compound; symmetry; method; ΔH_f [eV per atom]
orthorhombic VNO2F6; Cmmm, #65; rev-vdW-DF2; -1.9
Mn3AlTe6; Pm; DFT (PBEsol); -0.2
Ba2IrRhSb2F2; P-4m2; DFT (PBEsol); -1.8
LaCuAl; P-6m2; MS-PBEl; -0.3